Calculated properties

r2SCAN+rVV10 predicts that P-4m2 AlInAs2(100) [zincblende (110)] on Fm-3m SrF2(110) has a work of separation of 1.09 J/m², a shortest distance across of 1.79 Å and an interface dipole of 3.04 eV.

r2SCAN+rVV10 gives P4/mmm MnPd(001) on P41212 MgAs4(101) (remark: this method failed a lab check: work of separation) a work of separation of 1.95 J/m².

r2SCAN+rVV10 gives the rhombohedral Ni3C (10-14)/cubic ZrRu (110) interface, lattice match 2 a work of separation of 4.54 J/m², a shortest distance across of 1.98 Å and a contact potential of 1.15 eV.

r2SCAN+rVV10 predicts that the rhombohedral NaTmS2 (0001)/tetragonal CuGaSe2 (101) interface has a work of separation of 0.261 J/m², a shortest distance across of 2.90 Å and an interface dipole of -0.838 eV.

r2SCAN+rVV10 gives Fd-3m Si(110) on P21/c Ba2TiO4(10-1) a work of separation of 1.72 J/m², a shortest distance across of 1.70 Å and an interface dipole of 2.76 eV.

r2SCAN+rVV10 gives Pt(001) on LiNbO3(11−20) (lithium niobate structure) (remark: this method failed a lab check: a work of adhesion's change between two substrates) a work of separation of 1.13 J/m², a work of adhesion (at most twice the metal's surface energy) of 1.13 J/m² and a contact angle of 123 degrees.

r2SCAN+rVV10 predicts that the interface between Sn (100) and TiO2 (001) (anatase structure) (remark: this method failed a lab check: a work of adhesion's change between two substrates) has a work of separation of 0.670 J/m², a work of adhesion (at most twice the metal's surface energy) of 0.671 J/m² and a contact angle of 82.5 degrees.

r2SCAN+rVV10 predicts that the cubic TaN (100)/hexagonal BaAgSb (10-10) interface (remark: this method failed a lab check: work of separation) has a work of separation of 0.731 J/m².